First-principles data

According to GGA-PBE, O₂SnZn in Pm has a ΔEf of -1.1 eV per atom.
According to PBE+U, Gd₄Li₉Nd₇Pd₄ in Cmmm has a ΔEf of -0.2 eV per atom.
At the PBE+D3(BJ) level, K2Na2OBr2 in I4/mmm (remark: doubtful: it includes the strain energy of another functional's geometry) shows a ΔEf of -1.5 eV per atom.
At the GGA-PBEsol level, Y3Sc2AlN6 in P2/m shows a ΔEf of -1.7 eV per atom.
According to PBE+D3(BJ), ReSTe in P-3m1 has a ΔEf of -0.1 eV per atom.
At the PBE+D3(BJ) level, MgZnCl4 in P2/m shows a ΔEf of -1.6 eV per atom.
According to revPBE, RuFeNiAl in F-43m (remark: doubtful: it includes the strain energy of another functional's geometry) has a ΔEf of -0.4 eV per atom.
According to GGA-PBEsol, BIn₄P₃Sb₂ in Cm has a ΔEf of 0.1 eV per atom.